When Bi3InS6 [P21/m] is calculated with optB86b-vdW, the magnetization M is 0.00 μB/atom.
We ran r2SCAN on Mg2GeSiP4 [I-4, No. 82] and found that its magnetization M is 0.00 μB/atom.
We ran r2SCAN on TiRhAs [Pnma] and found that its magnetization M is 0.00 μB/atom.
When ordered In0.25Ga0.75Se [P3m1, No. 156] is calculated with r2SCAN+rVV10, the magnetization M is 0.00 μB/atom.
We ran r2SCAN on Gd4O4(BO3)Cl [P21/c, No. 14] and found that its magnetization M is 0.00 μB/atom.
When Lu2O2(O2) [C2/m, No. 12] is calculated with HSE06, the magnetization M is 0.00 μB/atom.
We ran r2SCAN+U on BaV8O16 [P-1] (remark: the magnetic order is undecided) and found that its magnetization M is 0.40 μB/atom.
We ran r2SCAN+rVV10 on TlInS [P31m] and found that its magnetization M is 0.00 μB/atom.
When NaMn6(P3O10)(P2O7)2 [P21/m, No. 11] is calculated with r2SCAN+U (remark: the magnetic order is undecided), the magnetization M is 0.00 μB/atom.
We ran r2SCAN on Ca23Ge4AsO32 [P1, No. 1] (remark: the magnetic order is undecided) and found that its magnetization M is 0.02 μB/atom.
We ran r2SCAN+rVV10 on Ba2GaTe4 [P21/c, No. 14] and found that its magnetization M is 0.00 μB/atom.
When La3Pd6Al2 [Im-3m, No. 229] is calculated with r2SCAN, the magnetization M is 0.12 μB/atom.
We ran r2SCAN on SrRhPb [C2/m] and found that its magnetization M is 0.00 μB/atom.
When GdCl3 [C2/m] is calculated with r2SCAN+rVV10, the magnetization M is 0.00 μB/atom. Experiment gives GdCl3 (P63/m) a saturation moment per atom of 1.75 μB.
When ordered PbSe0.25S0.75 [R-3m, No. 166] is calculated with r2SCAN+rVV10, the magnetization M is 0.00 μB/atom.
We ran r2SCAN on LiRh3Zn4 [I4/mmm, No. 139] and found that its magnetization M is 0.00 μB/atom.
We ran r2SCAN on Bi15V16SbO64 [I-4m2, No. 119] and found that its magnetization M is 0.00 μB/atom.
When YPd3Ga2 [P63/mmc, No. 194] is calculated with r2SCAN, the magnetization M is 0.00 μB/atom.
When hexagonal Laves phase TaCr2 is calculated with r2SCAN+rVV10, the magnetization M is 0.00 μB/atom.
When BaAu2Bi4 [P42/mnm, No. 136] is calculated with r2SCAN+rVV10, the magnetization M is 0.00 μB/atom.
When CsCuPtSe5 [P21/m, No. 11] is calculated with r2SCAN+rVV10, the magnetization M is 0.00 μB/atom.
We ran r2SCAN on chalcopyrite ZnSnSb2 and found that its magnetization M is 0.00 μB/atom.
We ran r2SCAN+rVV10 on MgZnSeS [P3m1, No. 156] and found that its magnetization M is 0.00 μB/atom.
When DyBi2O4Cl [P4/mmm, No. 123] is calculated with r2SCAN (remark: 4f moments left out), the magnetization M is 0.00 μB/atom.
When natisite-type Li2TiSiO5 is calculated with r2SCAN, the magnetization M is 0.00 μB/atom.
When Hg8Pb [I4/mmm, No. 139] is calculated with r2SCAN+rVV10, the magnetization M is 0.00 μB/atom.
When In4GeSe4 [Pa-3, No. 205] is calculated with HSE06+D3, the magnetization M is 0.00 μB/atom.
When ScFe10Si2 [Immm] is calculated with r2SCAN, the magnetization M is 1.81 μB/atom.
When InSiTe3 [P-31m, No. 162] is calculated with r2SCAN+rVV10, the magnetization M is 0.00 μB/atom.
When ZnIn4P4S [R3m, No. 160] is calculated with r2SCAN+rVV10, the magnetization M is 0.00 μB/atom.
We ran HSEsol on Ag8Ga7BTe8S8 [P1] and found that its magnetization M is 0.00 μB/atom.
We ran r2SCAN+rVV10 on tetragonal Zr2Cu and found that its magnetization M is 0.00 μB/atom.